Computed values

Task: estimate the r2SCAN+rVV10 result for a Zn atom (in C2H5OZn; bonded to O, and to 2 O of the surface) of the adsorbed product of the step O-ZnEt* + N2O → O-Zn(OEt)* + N2 (earlier: ZnEt2 binds at O-H and loses Et as C2H6) on hydroxylated (0001) surface of wurtzite ZnO with 5.6 bridging OH groups per nm² (0.92 nm⁻² coverage) (remark: the slab has an unscreened polarization field; the product may have lower forms).
Answer: bond length Zn-O 1.82 Å, shortest bond length Zn-O (to the surface) 1.85 Å, longest bond length Zn-O (to the surface) 1.97 Å and height above the adsorbate-free surface's top heavy atom 1.2 Å